DFT results

| Formula | Space group | Case | Functional | Remark | Substitutional energy [eV] |
|---|---|---|---|---|---|
| WRuCu2Al6 | C2 | Au substituting for Cu (14-fold site), 1 in 6 | DFT-PBEsol | - | -0.5 |
| B11 TiAu | P4/nmm | Ca substituting for Ti, 1 in 16 | DFT-PBEsol | - | 1.6 |
| Sc4GeTe3 | Cmmm, No. 65 | antimony at the germanium position (Sb(Ge)), 1 in every 4 substituted | DFT (LDA) | doubtful: it includes the strain energy of another functional's geometry | -0.1 |
| Co8WTa3 | P3m1, No. 156 | hafnium at the tantalum position (Hf(Ta)) (next to 12 Co, 1 Ta and 3 W), 1 in every 9 substituted | DFT (r2SCAN) | - | -0.1 |
| CuPd2Mg | P4/mmm, No. 123 | zinc at the palladium position (Zn(Pd)), 1 in every 16 substituted | PET-OMat-S (machine-learned potential) | - | 0.4 |
| Y2Sb | I4/mmm, No. 139 | bismuth at the antimony position (Bi(Sb)), 1 in every 10 substituted | PET-MAD-S 1.6 (machine-learned potential) | - | 0.6 |
| B5N2P2As | I-4m2 | Si substituting for B (next to 2 N), 1 in 25 | r2SCAN+D3(BJ) | - | 1.5 |
| ZrPtZn2 | F-43m | Al substituting for Zn (next to 4 Pt and 4 Zn), 1 in 16 | DFT-PBEsol | - | -0.8 |
| Al2Pd | Fm-3m, No. 225 | iron at the palladium position (Fe(Pd)), 1 in every 16 substituted | OFR2 | doubtful: it includes the strain energy of another functional's geometry | 1.9 |
| Al3Ga2In2Sb7 | Imm2, No. 44 | cadmium at the aluminum position (Cd(Al)) (site 1 of 2), 1 in every 6 substituted | SevenNet-0+D3(BJ) (machine-learned potential) | - | 0.2 |
| Ni5Co3 | Cmmm, No. 65 | aluminum at the nickel position (Al(Ni)) (site 3 of 3), 1 in every 20 substituted | MACE-MPA-0 (machine-learned potential) | - | -0.9 |
| HgIn4Te3 | P2/c, No. 13 | bismuth at the tellurium position (Bi(Te)) (site 2 of 3), 1 in every 12 substituted | MS-PBEl | doubtful: it includes the strain energy of another functional's geometry | 0.7 |